Computed values

1. Sc₄RhGa₃, (110) slab, ca. 9 Å thick, outermost gallium exchanged for indium: DFT-r2SCAN work function Φ 4.29 eV
2. Zr2VSi2 (space group P4/mbm), (100) surface, 9.9 Å film: DFT-r2SCAN mean NN distance 2.574 Å, slab thickness d between the centres of the outermost atoms 8.794 Å, minimum interatomic distance 2.403 Å
3. MgO (space group Fm-3m), Rh substituting for Mg, 1 in 27: DFT-r2SCAN unit-cell parameter a 4.216 Å, average of the 6 shortest interatomic distances from the doping site 2.185 Å, ΔV/V (per-atom volumes) 0.798 %
4. La₃InSn₃ (space group C2/m), (001) surface plane, 14.7 Å thick: DFT-PBEsol work function Φ 3.07 eV
5. LaNi₂SbN (space group Cmcm), (100) surface plane, 3.8 Å thick: r2SCAN+rVV10 density of states within about 0.2 eV of the Fermi energy 0.556 states/eV per atom
6. MgYPt₂ (space group Fm-3m), (110) surface plane, 4.7 Å thick: r2SCAN+SOC density of states within about 0.2 eV of the Fermi energy 0.447 states/eV per atom
7. AgTeSe₄ (space group P2/c): DFT-HSE06 (remark: doubtful: it includes the strain energy of another functional's geometry) formation enthalpy 0.12 eV atom⁻¹
8. Li₂InSbSe₄ (space group I-4m2), (100) surface plane, 8.4 Å thick: DFT-r2SCAN mean NN distance 2.658 Å, slab thickness d between the centres of the outermost atoms 6.021 Å, minimum interatomic distance 2.579 Å
9. Mo₃VSe₇Te (space group P3m1): PBEsol+DMFT highest long-lived on-site d-electron moment in the paramagnetic (PM) phase 0.689 Bohr magnetons, largest instantaneous d-shell magnetic moment 1.923 Bohr magnetons
10. TiAlN (space group I-4m2), (100) surface plane, 6.2 Å thick: HSEsol work function Φ 3.54 eV
11. Ni₂AuZn (space group Pmmn), (100) surface plane, 6.4 Å thick: DFT-r2SCAN work function Φ 4.97 eV
12. ThAsS (space group P4/nmm), (101) surface plane, 10.7 Å thick: DFT-r2SCAN specific surface energy 0.88 J m⁻²
13. titanium oxybromide (space group Pmmn): r2SCAN+D3(BJ) density of states within about 0.4 eV of the Fermi energy 0.497 states/eV per atom
14. V₁₅Al (space group Pm-3m), Bᵢ⁰, periodic cell with 32 atoms: DFT-r2SCAN density of states within about 0.4 eV of the Fermi energy 1.201 states/eV per atom
15. VB₂F₈ (space group C2/m), Cuᵢ⁰, periodic cell with 33 atoms: r2SCAN+D3(BJ) max. displacement of host atoms 1.176 Å
16. Rh₅Cu (space group C2/m), (010) surface plane, 5.6 Å thick: WC work function Φ 4.88 eV